| Compound | Space group | System | Method | Remark | Result |
|---|---|---|---|---|---|
| La3HgO2 | P-3m1 | (01-12) surface | r2SCAN | - | work function Φ 2.29 eV |
| MnCo$_2$Ga$_4$ | R$\bar{3}$m | neutral missing manganese atom | r2SCAN | - | vacancy-induced Δμ$_{tot}$ 3.34 μB |
| NdZnAsO | R-3m | - | r2SCAN | 4f moments left out | net magnetic moment μ 0.00 μB/atom |
| Bi11NiF36 | C2 | (001) surface | PBEsol | - | surface energy per unit area 0.33 J/m² |
| Gd$_2$WO$_6$ | P2$_1$2$_1$2$_1$ | - | r2SCAN (on a learned potential's structures, which DFT didn't relax again where its forces were small, with any size correction from that potential's own relaxations) | - | interstitial H migration barrier along the lowest-energy path 0.601 eV |
| Ba$_8$Mn$_8$O$_{21}$ | Pm | - | r2SCAN+U | - | K$_0$ 105 GPa |
| PuIn$_4$ | Imma | - | r2SCAN | - | formation energy from the elements -0.32 eV atom⁻¹ |
| Ag$_8$Cd$_{16}$AuAl$_7$O$_{32}$ | C2 | - | r2SCAN | - | D$_{calc}$ 6.47 g/cc; energy relative to competing phases 128 meV/atom; atomization energy per atom 3.96 eV atom⁻¹ |
| Bi$_3$SbO$_7$(110) surface | P$\bar{1}$ | - | the study of adsorption in HSE06 (starting from r2SCAN's structures) | - | adsorption energy E$_{ads}$ of CO calculated with the HSE06 hybrid functional -0.09 eV |
| ZnAlAsS | R3m | - | r2SCAN | - | D$_{calc}$ 3.89 g/cc; energy relative to competing phases 3 meV/atom; atomization energy per atom 3.52 eV atom⁻¹ |
| Gd$_3$Al$_5$O$_{12}$ garnet | - | - | r2SCAN (on a learned potential's structures, which DFT didn't relax again where its forces were small, with any size correction from that potential's own relaxations) | - | interstitial Cu migration barrier along the lowest-energy path 0.35 eV |
| Li$_2$BaZn | R3m | - | rev-vdW-DF2 | - | net magnetic moment μ 0.00 μB/atom |
| Ba$_2$AuScO$_4$ | P4/mmm | - | r2SCAN | - | G 36 GPa; tensile modulus 97 GPa |
| Th$_3$AsN$_3$ | R3m | - | r2SCAN | - | G 56 GPa; tensile modulus 148 GPa |
| Sr2Ni5Zn12 | R-3m | compare: elements | RPBE | - | V$_0$ (RPBE) 16.51 Å³ per atom; E$_{form}$ (GGA-RPBE) -0.205 eV atom⁻¹ |
| Hg$_3$SeS$_2$ | Cc | interstitial hydrogen | the study of a defect (r2SCAN+rVV10, against HSE06's band edges) | - | defect formation energy E$_f$ (E$_F$ at midgap, most favorable chemical potentials) 0.42 eV |